1. GaN, Li dopant on a Ga site next to a Si dopant on a Ga site, charge +1, spin 1, about C1 symmetry, nucleus: Li with 4 N at 1.93 to 2.31 Å, part of the defect, 2.23 Å from the atom with the most spin: PBEsol on HSE06 geometries contact hyperfine coupling to the lithium-7 nucleus -4.85 MHz, ⁷Li dipolar hyperfine coupling T (A∥ = a$_{iso}$ + 2T) -0.80 MHz, nuclear quadrupole coupling constant of lithium-7 0.30 MHz, ∫(ρ↑ − ρ↓) dV over the atom's Voronoi cell 0.040 electrons